Formula & Space group & Theory & High-frequency dielectric constant & Wavenumber of the softest optical phonon [cm-1] & Highest phonon frequency at Γ with the non-analytical term correction [cm-1] & Reciprocal effective permittivity for polarons (1/ε∞ − 1/ε0) \\
\hline
CaCrP$_2$O$_7$ & P2$_1$/c, No. 14 & PBEsol+U & 3.00 & 54 & 1243 & 0.209 \\